AsGa$_3$InN$_3$ (Cm) by DFT-HSE06 => electronic DOS in a window of about ±0.2 eV centered on the Fermi energy 0.032 states/eV per atom
Co$_2$Pt$_2$NiAl intermetallic (P4mm), (110)-oriented surface, film thickness 7.6 Å by DFT-r2SCAN => γ$_{surf}$ 2.0 J/m²
L12 Fe3Ga (Pm-3m), (311) surface, 5.4 Å film by DFT-PBEsol => net spin moment 1.8 Bohr magnetons per atom
HfNbAg intermetallic (P4/nmm) by GAM => electronic DOS in a window of about ±0.2 eV centered on the Fermi energy 0.869 states/eV per atom, Hill-averaged shear modulus G$_H$ 56.21 GPa, E$_{Hill}$ 145.6 GPa, elastic stiffness coefficient c$_{11}$ 175.6 GPa, elastic stiffness coefficient c$_{12}$ 91.39 GPa, elastic stiffness coefficient c$_{13}$ 97.74 GPa
Ti$_3$FePd$_{12}$ intermetallic (P$\bar{6}$m2) by optPBE-vdW => electronic DOS in a window of about ±0.4 eV centered on the Fermi energy 0.590 states/eV per atom, spin polarisation near the Fermi level -22.89 %, maximum atom-resolved spin moment 3.332 μ_B
KRuPb2O6 (P21/c) by MACE-MPA-0 (machine-learned potential) (remark: doubtful; without LO-TO splitting) => maximum zone-center phonon frequency (no LO-TO splitting) 555 1/cm
rubidium zinc germanide (Rb$_2$ZnGe) (Cmcm), neutral Li$_{i}$ defect, 32-atom cell, chemical potentials of the pure elements by DFT-HSE06 (remark: doubtful: it includes the strain energy of another functional's geometry) => E$_f$ 1.2 eV
lanthanum phosphide (La$_3$P$_2$) (R$\bar{3}$m), (11$\bar{2}$0)-oriented surface, film thickness 6.2 Å by r²SCAN+SOC => electronic DOS in a window of about ±0.2 eV centered on the Fermi energy 0.966 states/eV per atom